Computed values

Crystal  Symmetry  Case  Method  Remark  Formation energy E_f [eV]
monoclinic HfPd5Cu2  C2/m  neutral V_Pd (next to 4 Hf and 8 Pd), pure-element reservoirs, 32-atom supercell  r²SCAN+SOC  doubtful: it includes the strain energy of another functional's geometry  2.12
monoclinic ordered W1.5Mo0.5C  P2/m  neutral V_W (site 1 of 3), pure-element reservoirs, 36-atom supercell  mBEEF  doubtful: it includes the strain energy of another functional's geometry  2.09
hcp elemental ruthenium  P63/mmc  neutral Ru_i, pure-element reservoirs, 36-atom supercell  r2SCAN  -  10.07
tetragonal Ni3Cu  I4/mmm  neutral V_Ni (site 2 of 3), 32-atom supercell, Ni-rich conditions  r²SCAN+rVV10  doubtful: it includes the strain energy of another functional's geometry  1.55